Compound; Space group; Method; Result
Fr2RbBiF6; Fm-3m; PBEsol; calculated band gap 4.5 eV
HfTiRuN3; I4mm; MACE-MPA-0 (machine-learned potential); volume 10 Å³ per atom
TiPt5; Cmmm; MACE-MPA-0 (machine-learned potential); bulk modulus 241 GPa
YAuCuSi2; I-4m2; PET-OMAD-S (machine-learned potential); "elastic constant C44 67.08 GPa; Poisson's ratio (Hill average) 0.293; longitudinal speed of sound in a polycrystal 4.942 km/s; transverse speed of sound in a polycrystal 2.672 km/s; elastic Debye temperature 348.1 K"